Simulation summary

formula, symmetry, case, measured, method, remark, result
C3NbSi2, I-4m2, "Ta_{Nb} defect, 1/5 substitution", -, SCAN, -, density of states within about 0.4 eV of the Fermi energy 0.364 states/eV per atom
CuPt-ordered AsGa2Sb, R3m, "Ga_{i}^× defect, 28-atom host supercell", -, revPBE+D3(BJ), doubtful, density of states within about 0.4 eV of the Fermi energy 0.118 states/eV per atom
Fe2PdCo3Ni3 intermetallic, P31m, -, -, PBE, -, density of states within about 0.4 eV of the Fermi energy 1.123 states/eV per atom; near-EF spin polarization -61.99 %; max. atomic spin moment ms 2.609 Bohr magnetons
HfZrN2, P-6m2, -, -, PBE, -, density of states within about 0.4 eV of the Fermi energy 0.263 states/eV per atom
BaSrNb2O6 (barium strontium niobium oxide), P4/mmm, -, -, r2SCAN, -, density of states within about 0.4 eV of the Fermi energy 0.247 states/eV per atom
HfTaSe4 (hafnium tantalum selenide), -, free-standing 2D crystal, -, r2SCAN, -, density of states within about 0.4 eV of the Fermi energy 0.352 states/eV per atom
face-centered cubic magnesium metal, -, "Li_{Mg} defect, 1/27 substitution", -, rSCAN, -, density of states within about 0.4 eV of the Fermi energy 0.444 states/eV per atom
CNTiZr, P4/mmm, "V_{N}^× defect, 32-atom host supercell", -, LDA, -, density of states within about 0.4 eV of the Fermi energy 0.298 states/eV per atom
Ta, Im-3m, "Mn substituting for Ta, 12.5% Mn", -, PBE, -, density of states within about 0.4 eV of the Fermi energy 1.187 states/eV per atom
BInP2, R3m, "B_{P}^× defect (3-fold site), 28-atom host supercell", -, LDA, -, density of states within about 0.4 eV of the Fermi energy 0.151 states/eV per atom
Ti3PtSi4 (titanium platinum silicide), Pm, -, -, r2SCAN, -, density of states within about 0.4 eV of the Fermi energy 0.550 states/eV per atom
TiNbAlC (titanium niobium aluminum carbide), P-3m1, "Zr_{Nb} defect, Zr doping level: 25%", -, r2SCAN, -, density of states within about 0.4 eV of the Fermi energy 0.331 states/eV per atom
CGePbSi, P3m1, "Sb_{Ge} defect, Sb doping level: 25%", -, LDA, -, density of states within about 0.4 eV of the Fermi energy 0.215 states/eV per atom
NbSe2Te2W, P-6m2, "Ta_{W} defect, Ta doping level: 25%", -, rev-vdW-DF2, doubtful, density of states within about 0.4 eV of the Fermi energy 0.551 states/eV per atom
C2NNbW2, P3m1, "V_{W}^× defect (next to 3 C and 3 N), 24-atom host supercell", -, LDA, -, density of states within about 0.4 eV of the Fermi energy 0.372 states/eV per atom
HfTiSi4, F222, "Ni substituting for Si (14-fold site), 1 in 24", -, PBEsol, -, density of states within about 0.4 eV of the Fermi energy 0.443 states/eV per atom
hafnium silicon telluride (HfSiTe), P4/nmm, "V_{Hf}^× defect, 24-atom host supercell", -, r2SCAN+D3(BJ), -, density of states within about 0.4 eV of the Fermi energy 0.344 states/eV per atom
Cu, Fm-3m, -, plasma energy 8.76 eV (Drude fit to optical data), PBE, -, density of states within about 0.4 eV of the Fermi energy 0.323 states/eV per atom; intraband plasma frequency ωp (isotropic average) 8.914 eV; ρ × λ (directional average) 6.782 10⁻¹⁶ Ω m²
TiPdSi2 (titanium palladium silicide), P21/m, "Sn_{Si} defect (9-fold site), Sn doping level: 25%", -, PBEsol, -, density of states within about 0.4 eV of the Fermi energy 0.536 states/eV per atom
WTi4C5 (tungsten titanium carbide), R-3m, "N_{C} defect (site 3 of 3), N doping level: 6.67%", -, LDA, -, density of states within about 0.4 eV of the Fermi energy 0.202 states/eV per atom
AgAl intermetallic, P2/m, "Pd_{Ag} defect (next to 10 Ag and 2 Al), 1/16 substitution", -, PBEsol, doubtful, density of states within about 0.4 eV of the Fermi energy 0.305 states/eV per atom
SnGe3 (tin germanide), P3m1, -, -, PBEsol, -, density of states within about 0.4 eV of the Fermi energy 0.130 states/eV per atom
HfTa2C3 (hafnium tantalum carbide), P2/m, "Si_{C} defect (site 2 of 4), Si doping level: 8.33%", -, SCAN, -, density of states within about 0.4 eV of the Fermi energy 0.284 states/eV per atom
ferrite (iron), -, -, "ordered moment 2.22 μB (bcc, for Fe, polarised neutron diffraction)", LDA, -, density of states within about 0.4 eV of the Fermi energy 1.000 states/eV per atom; near-EF spin polarization 28.45 %; max. atomic spin moment ms 2.132 Bohr magnetons